Computed values

Crystal; Space group; Method; Result
hexagonal LaPt2Ga; P6_3/mmc, hexagonal; r2SCAN; "ε2 at 3 eV excluding the intraband (Drude) term 11; ε2 at 5 eV excluding the intraband (Drude) term 7.6"
trigonal BiPdSe; P3m1, trigonal; r2SCAN; "ε2 at 3 eV excluding the intraband (Drude) term 12; ε2 at 5 eV excluding the intraband (Drude) term 3.4"
monoclinic La3Pd4Ga2; C2/m, monoclinic; r2SCAN; "ε2 at 3 eV excluding the intraband (Drude) term 12; ε2 at 5 eV excluding the intraband (Drude) term 6.4"
orthorhombic Mg6Zn2Al; Immm, orthorhombic; r2SCAN; "ε2 at 3 eV excluding the intraband (Drude) term 5.2; ε2 at 5 eV excluding the intraband (Drude) term 1.1"
Pd17Se15; Pm-3m; r2SCAN; "ε2 at 3 eV excluding the intraband (Drude) term 11; ε2 at 5 eV excluding the intraband (Drude) term 5.8"
tetragonal Ba2Pd4GaGe3; P-4m2, tetragonal; r2SCAN; "ε2 at 0.5 eV excluding the intraband (Drude) term 83; ε2 at 0.75 eV excluding the intraband (Drude) term 53; ε2 at 1 eV excluding the intraband (Drude) term 34; ε2 at 1.25 eV excluding the intraband (Drude) term 25; ε2 at 1.5 eV excluding the intraband (Drude) term 22; ε2 at 2 eV excluding the intraband (Drude) term 11"
Sc3RhAl3Sn2; P-62m; r2SCAN; "ε2 at 0.5 eV excluding the intraband (Drude) term 14; ε2 at 0.75 eV excluding the intraband (Drude) term 14; ε2 at 1 eV excluding the intraband (Drude) term 22; ε2 at 1.25 eV excluding the intraband (Drude) term 19; ε2 at 1.5 eV excluding the intraband (Drude) term 21; ε2 at 2 eV excluding the intraband (Drude) term 17"
tetragonal Zr6CON; P4_2nm, tetragonal; r2SCAN; "ε2 at 3 eV excluding the intraband (Drude) term 14; ε2 at 5 eV excluding the intraband (Drude) term 8.1"
monoclinic Zr2Mo; C2/m, monoclinic; r2SCAN; "ε2 at 0.5 eV excluding the intraband (Drude) term 80; ε2 at 0.75 eV excluding the intraband (Drude) term 64; ε2 at 1 eV excluding the intraband (Drude) term 40; ε2 at 1.25 eV excluding the intraband (Drude) term 28; ε2 at 1.5 eV excluding the intraband (Drude) term 23; ε2 at 2 eV excluding the intraband (Drude) term 21"
ThCuAsO; P4/nmm; r2SCAN; "ε2 at 0.5 eV excluding the intraband (Drude) term 5.4; ε2 at 0.75 eV excluding the intraband (Drude) term 4.2; ε2 at 1 eV excluding the intraband (Drude) term 3.3; ε2 at 1.25 eV excluding the intraband (Drude) term 2.8; ε2 at 1.5 eV excluding the intraband (Drude) term 2.5; ε2 at 2 eV excluding the intraband (Drude) term 11"
trigonal LaMg2Bi2; P-3m1, trigonal; r²SCAN+rVV10; "ε2 at 3 eV excluding the intraband (Drude) term 13; ε2 at 5 eV excluding the intraband (Drude) term 11"
Tb2RuGe2; C2/m; r2SCAN; "ε2 at 3 eV excluding the intraband (Drude) term 13; ε2 at 5 eV excluding the intraband (Drude) term 9.8"
tetragonal Ba2Y2Bi2S; I4/mmm, tetragonal; r²SCAN+rVV10; "ε2 at 3 eV excluding the intraband (Drude) term 9.0; ε2 at 5 eV excluding the intraband (Drude) term 7.2"
orthorhombic Ir3Zn2Ga; Cmmm, orthorhombic; r2SCAN; "ε2 at 3 eV excluding the intraband (Drude) term 12; ε2 at 5 eV excluding the intraband (Drude) term 5.9"
cubic IrBi3; Im-3, cubic; r²SCAN+rVV10; "ε2 at 3 eV excluding the intraband (Drude) term 17; ε2 at 5 eV excluding the intraband (Drude) term 7.7"
tetragonal YHfSn; P4/nmm, tetragonal; r2SCAN; "ε2 at 3 eV excluding the intraband (Drude) term 9.9; ε2 at 5 eV excluding the intraband (Drude) term 9.7"
hexagonal MgAg3; P6_3/mmc, hexagonal; r2SCAN; "ε2 at 3 eV excluding the intraband (Drude) term 1.5; ε2 at 5 eV excluding the intraband (Drude) term 3.6"
monoclinic Zr2NiGeSi; C2/m, monoclinic; r2SCAN; "ε2 at 3 eV excluding the intraband (Drude) term 16; ε2 at 5 eV excluding the intraband (Drude) term 11"
orthorhombic BaIn; Cmmm, orthorhombic; r2SCAN; "ε2 at 3 eV excluding the intraband (Drude) term 7.8; ε2 at 5 eV excluding the intraband (Drude) term 4.6"
Ta4GeC2N; P-6m2; r2SCAN; "ε2 at 0.5 eV excluding the intraband (Drude) term 58; ε2 at 0.75 eV excluding the intraband (Drude) term 49; ε2 at 1 eV excluding the intraband (Drude) term 37; ε2 at 1.25 eV excluding the intraband (Drude) term 32; ε2 at 1.5 eV excluding the intraband (Drude) term 23; ε2 at 2 eV excluding the intraband (Drude) term 22"
tetragonal BaAg2BiS4; I-42m, tetragonal; r²SCAN+rVV10; "ε2 at 0.5 eV excluding the intraband (Drude) term 8.0; ε2 at 0.75 eV excluding the intraband (Drude) term 7.9; ε2 at 1 eV excluding the intraband (Drude) term 4.1; ε2 at 1.25 eV excluding the intraband (Drude) term 0.98; ε2 at 1.5 eV excluding the intraband (Drude) term 0.47; ε2 at 2 eV excluding the intraband (Drude) term 2.2"
orthorhombic Pt5Cu2Si; Pbam, orthorhombic; r2SCAN; "ε2 at 3 eV excluding the intraband (Drude) term 12; ε2 at 5 eV excluding the intraband (Drude) term 6.7"
Ba2PdSn3; Fmmm; r2SCAN; "ε2 at 3 eV excluding the intraband (Drude) term 11; ε2 at 5 eV excluding the intraband (Drude) term 5.6"
Sc3Pd2In; P4/mmm; r2SCAN; "ε2 at 0.5 eV excluding the intraband (Drude) term 30; ε2 at 0.75 eV excluding the intraband (Drude) term 30; ε2 at 1 eV excluding the intraband (Drude) term 17; ε2 at 1.25 eV excluding the intraband (Drude) term 15; ε2 at 1.5 eV excluding the intraband (Drude) term 13; ε2 at 2 eV excluding the intraband (Drude) term 12"
cubic ZrNiRuGa; F-43m, cubic; r2SCAN; "ε2 at 0.5 eV excluding the intraband (Drude) term 42; ε2 at 0.75 eV excluding the intraband (Drude) term 40; ε2 at 1 eV excluding the intraband (Drude) term 15; ε2 at 1.25 eV excluding the intraband (Drude) term 17; ε2 at 1.5 eV excluding the intraband (Drude) term 21; ε2 at 2 eV excluding the intraband (Drude) term 19"
rhombohedral ordered LaSb0.5P0.5; R-3m, rhombohedral; r²SCAN+rVV10; "ε2 at 3 eV excluding the intraband (Drude) term 10; ε2 at 5 eV excluding the intraband (Drude) term 7.8"
tetragonal La2Ir3AgGa4; P-4m2, tetragonal; r2SCAN; "ε2 at 0.5 eV excluding the intraband (Drude) term 71; ε2 at 0.75 eV excluding the intraband (Drude) term 48; ε2 at 1 eV excluding the intraband (Drude) term 32; ε2 at 1.25 eV excluding the intraband (Drude) term 26; ε2 at 1.5 eV excluding the intraband (Drude) term 23; ε2 at 2 eV excluding the intraband (Drude) term 18"
cubic BaHg4F12; Im-3m, cubic; r2SCAN; "ε2 at 3 eV excluding the intraband (Drude) term 0.09; ε2 at 5 eV excluding the intraband (Drude) term 2.0"
orthorhombic ZrNi; Pnma, orthorhombic; r2SCAN; "ε2 at 0.5 eV excluding the intraband (Drude) term 78; ε2 at 0.75 eV excluding the intraband (Drude) term 49; ε2 at 1 eV excluding the intraband (Drude) term 45; ε2 at 1.25 eV excluding the intraband (Drude) term 31; ε2 at 1.5 eV excluding the intraband (Drude) term 24; ε2 at 2 eV excluding the intraband (Drude) term 25"
orthorhombic La2Rh2Ag; Immm, orthorhombic; r2SCAN; "ε2 at 0.5 eV excluding the intraband (Drude) term 19; ε2 at 0.75 eV excluding the intraband (Drude) term 27; ε2 at 1 eV excluding the intraband (Drude) term 36; ε2 at 1.25 eV excluding the intraband (Drude) term 20; ε2 at 1.5 eV excluding the intraband (Drude) term 22; ε2 at 2 eV excluding the intraband (Drude) term 19"
tetragonal Au5ZnSb; P4/mmm, tetragonal; r2SCAN; "ε2 at 0.5 eV excluding the intraband (Drude) term 121; ε2 at 0.75 eV excluding the intraband (Drude) term 88; ε2 at 1 eV excluding the intraband (Drude) term 39; ε2 at 1.25 eV excluding the intraband (Drude) term 24; ε2 at 1.5 eV excluding the intraband (Drude) term 15; ε2 at 2 eV excluding the intraband (Drude) term 12"
orthorhombic Sc4CuGaO; Cmcm, orthorhombic; r2SCAN; "ε2 at 3 eV excluding the intraband (Drude) term 11; ε2 at 5 eV excluding the intraband (Drude) term 7.0"